| crystal | case | method | remark | most-stable-site segregation energy, bulk Al₃Sc same-site reference, negative when bound [eV] |
|---|---|---|---|---|
| L12 Al₃Sc Σ5 (210)[001] symmetric tilt boundary with Ag replacing Al | solute coverage 0.89 atoms/nm² | r2SCAN meta-GGA | not checked against measurements | -0.59 |